{"formula": "1T-HfS2", "sg": "P-3m1", "case": "+3.6% uniaxial strain along [1-100], other dimensions held", "xc": "M05", "calculated band-gap energy [eV]": 2.9, "lab value": "HfS2 (P-3m1): band gap = 1.96 eV (n-type)"}
{"formula": "BaSr2Cu", "sg": "#99", "xc": "r²SCAN", "ρ_0λ along c [10⁻¹⁶ Ω m²]": 25.87}
{"formula": "Ag4CdN2", "sg": "#166", "xc": "PET-OMAD-S (machine-learned potential)", "atomic volume [Å³ per atom]": 16}
{"formula": "CdNbAu2", "sg": "#123", "xc": "GGA-PBEsol", "calculated band-gap energy [eV]": 0.0}